With WC, we obtain for TaHfCN (R3m) a density of electronic states g(E) within roughly 0.2 eV on either side of the Fermi level of 0.291 states/eV per atom and an average v_F of 7.872 10⁵ m/s.